First-principles data

## Ca6Cu23 [Fm-3m]
r2SCAN results
G: 30 GPa
Young's modulus of elasticity: 79 GPa

## SrZrO3 [#148]
r2SCAN results
G: 52 GPa
Young's modulus of elasticity: 137 GPa
expt.: SrZrO3 (perovskite, Pnma): Young's modulus 170 GPa

## GdAgHg22Cd8S32 [#111]
r2SCAN+rVV10 results
G: 13 GPa
Young's modulus of elasticity: 36 GPa

## BaSc8As4Se6 [#10]
r2SCAN results
G: 41 GPa
Young's modulus of elasticity: 102 GPa

## Zr3ON3 [#217]
r2SCAN results
G: 92 GPa
Young's modulus of elasticity: 229 GPa

## Sc3TiRh4BiTe3 [P-43m]
r2SCAN+rVV10 results
G: 55 GPa
Young's modulus of elasticity: 144 GPa

## ScNiB4 [#55]
r2SCAN results
G: 156 GPa
Young's modulus of elasticity: 378 GPa

## Hf3C2N [#164]
r2SCAN results
G: 201 GPa
Young's modulus of elasticity: 479 GPa

## BaSrCdTe3 [#62]
r2SCAN+rVV10 results
G: 17 GPa
Young's modulus of elasticity: 43 GPa

## MgZr6N8 [Fm-3m]
PBEsol results
G: 170 GPa
Young's modulus of elasticity: 413 GPa

## Sc4WC4Te [R-3m]
r2SCAN results
G: 84 GPa
Young's modulus of elasticity: 213 GPa

## Th2TiO6 [C2/c]
r2SCAN results
G: 41 GPa
Young's modulus of elasticity: 114 GPa

## Sc27GeN24 [#99]
r2SCAN results
G: 129 GPa
Young's modulus of elasticity: 310 GPa

## Cs3SeS4 [#2]
r2SCAN+rVV10 results
G: 4 GPa
Young's modulus of elasticity: 11 GPa

## Mg10Mn3O16 [C2/m]
r2SCAN+U results
G: 102 GPa
Young's modulus of elasticity: 246 GPa

## Ag5Al [#189]
r2SCAN results
G: 29 GPa
Young's modulus of elasticity: 80 GPa

## Hf5W3O19 [#5]
r2SCAN results
G: 75 GPa
Young's modulus of elasticity: 188 GPa

## Rb2LiVO4 [#36]
r2SCAN results
G: 9.5 GPa
Young's modulus of elasticity: 26.4 GPa

## Sn(SO4)F2 [#14]
r2SCAN results
G: 25 GPa
Young's modulus of elasticity: 63 GPa

## KTi8O8N4 [P-3m1]
r2SCAN results
G: 37 GPa
Young's modulus of elasticity: 94 GPa

## Ag2MgSnSe4 [I-42m]
r2SCAN+rVV10 results
G: 12 GPa
Young's modulus of elasticity: 33 GPa

## Co5Pt2 [#12]
r2SCAN results
G: 82 GPa
Young's modulus of elasticity: 219 GPa

## Nb4In2C3 [#164]
r2SCAN+rVV10 results
G: 91 GPa
Young's modulus of elasticity: 234 GPa

## ZnBeF4 [#63]
r2SCAN results
G: 33 GPa
Young's modulus of elasticity: 83 GPa

## CdAs2O6 [#162]
r2SCAN+rVV10 results
G: 72 GPa
Young's modulus of elasticity: 188 GPa

## Ag14As [#12]
r2SCAN results
G: 23 GPa
Young's modulus of elasticity: 64 GPa

## BaLaInSiO6 [F-43m]
r2SCAN results
G: 59 GPa
Young's modulus of elasticity: 160 GPa

## ScCoSi2 [#63]
r2SCAN results
G: 98.6 GPa
Young's modulus of elasticity: 244 GPa

## CsCa3SiAs [#113]
r2SCAN results
G: 11 GPa
Young's modulus of elasticity: 29 GPa

## Hf3SbN3 [#12]
r2SCAN results
G: 72 GPa
Young's modulus of elasticity: 187 GPa

## Si3As [P-3m1]
r2SCAN+rVV10 results
G: 36 GPa
Young's modulus of elasticity: 87 GPa

## KRh4Ga5 [#129]
r2SCAN+rVV10 results
G: 18 GPa
Young's modulus of elasticity: 46 GPa